With r2SCAN meta-GGA, we obtain for As1 Ga1 Ru4 V2 (P4/mmm, tetragonal) an enthalpy of formation of -0.41 eV/atom. With r2SCAN meta-GGA, we obtain for N5 Ta4 U1 (P6₃/mmc, hexagonal) (remark: the magnetic order is undecided) a largest local moment of 1.28 μB, a saturation magnetic polarisation J_s of 0.20 T, an unsigned degree of spin polarisation at E_F of 46 % and an energy gain of the FM state over the most stable alternative spin configuration of 0.3 meV per magnetic atom. With r²SCAN+U, we obtain for KLi2MnF6 (P2/m) a calculated minimum vertical gap between the valence and conduction bands of 0.70 eV. With TASK, we obtain for O6 Pa1 Ra2 Y1 (P4/mnc, tetragonal) a calculated E_g,dir^TASK − E_g,fund^TASK of 0.00 eV. Calculations on Cs2SrMgBi2 (Pmc21) with r²SCAN with spin-orbit coupling yield a r²SCAN conduction-band-edge Rashba constant of 0.83 eV Å, a r²SCAN single-axis weight of the spin polarisation at the bottom of the conduction band of 97 %, an overall weight of one spin axis in the CB-edge spin texture with the r2SCAN meta-GGA of 97 % and a r2SCAN VBM valley splitting of 0.000 meV. Calculations on hexagonal Na₃P with HSE06 hybrid DFT yield a calculated bandgap of 1.16 eV. Calculations on F12 Sb3 Y1 (R3m, rhombohedral) with r²SCAN+D3 yield a density of 4.04 g cm⁻³ and a ΔE vs. competing phases of 66 meV atom⁻¹. With r²SCAN+rVV10, we obtain for Cr2BrCl3 (Pm) an enthalpy of formation of -1.32 eV/atom. With r2SCAN meta-GGA, we obtain for F6 Lu1 Na1 Rb2 (Fm3̄m, cubic) an average volume per atom of 16.8 A^3/atom. Calculations on MnCrO3(OH) (P21) with r²SCAN+U yield an average volume per atom of 8.4 A^3/atom. Calculations on Co1 F4 (I4/mmm, tetragonal) with r²SCAN+U yield a density of 3.68 g cm⁻³ and a DOS at the Fermi level of 0.096 per eV per atom. Calculations on Al2 K1 Na1 S4 (I422, tetragonal) with HSEsol yield a net magnetic moment μ of 0.00 μB/atom.